Task: estimate the r²SCAN+rVV10//rev-vdW-DF2 result for the dissociation SiH2I2* → SiHI2* + H* on the Ni-terminated δ-Ni2Si(100) surface (axis setting b < a < c) precovered with 22.9 Ni atoms per nm² (periodic surface cell of 1.05 square nanometres) (remark: the same calculation in rev-vdW-DF2 missed its lab check on clean surfaces' barriers; may include the slab's own magnetism; it may split as it lands; the saddle is mainly another motion than the bond's breaking; further bonds break past the saddle).
Answer: energy barrier for the surface reaction from the adsorbed initial state 0.13 eV

Task: estimate the binary-encounter-Bethe (BEB) theory on G0W0 levels//ωB97X-D3(BJ) result for gaseous Mo(NtBu)(NMe2)2 (name: (tert-butylimido)bis(dimethylamido)molybdenum) (remark: not checked against measurements; a ground state's spin is unsure).
Answer: total electron-impact ionization cross section at 50 eV 37.3 Å², total electron-impact ionization cross section at 70 eV 39.0 Å², total electron-impact ionization cross section at 100 eV 37.6 Å², total electron-impact ionization cross section at 200 eV 29.5 Å², total electron-impact ionization cross section at 500 eV 17.2 Å² and total electron-impact ionization cross section at 1000 eV 10.4 Å²

Task: estimate the optB88-vdW on rev-vdW-DF2 geometries result for an ordered monolayer of the phosphonic acid C10H6F17O3P (R-PO(OH)2 → RPO3H* + H*, R = 1H,1H,2H,2H-perfluorodecyl, H* on a surface anion) on adsorbate-free β-phase Ga2O3(010) (areal density 2.91 nm⁻², 2-molecule supercell) (remark: not checked against measurements; the uncoated surface has a lower, rebuilt form; protons moved, so the layer isn't quite the equation's product; includes a rearrangement of the surface).
Answer: reaction energy per molecule relative to the uncoated surface and gas-phase molecules (negative = favorable) -5.00 eV

Q: What does PBEsol on r²SCAN geometries give for vacancy-assisted Mg migration in cubic zirconium nitride (Fm-3m, #225) (occupying the Zr lattice site, associated with a missing Zr atom) (remark: not checked against measurements)?
A: The binding energy of the solute–vacancy pair (positive values mean binding) is 0.05 eV.